First-principles data

We ran a mean-field microkinetic model on r²SCAN+rVV10//rev-vdW-DF2 (worse than guessing on published processes) on thermal ALD growth of NiSi on the Ni/Si-terminated (111) surface of NiSi from nickel N,N'-dimethylacetamidinate, Ni(Me-amd)2, followed by SiH3CH3 (doses: 10 Pa for 2 s then 100 Pa for 10 s, with 5 s purges, Me-amd: N,N'-dimethylacetamidinate) (remark: this model missed its lab check; growth from the precursor alone may be false; the precursor already loosens a ligand as it lands; the model has no sink for the precursor's carbon, so any that stays limits growth; no growth of NiSi, with solid C favoured; that may be false, as this functional puts deposition too far uphill; the precursor alone deposits more if its residues can form a compound; not yet steady; a gap in growth may be false, as a full layer can jam in the model) and found that its net Ni loading per cycle at T = 400 °C is 0.00 atoms/nm² and its net Si loading per cycle at T = 400 °C is 0.0053 atoms/nm².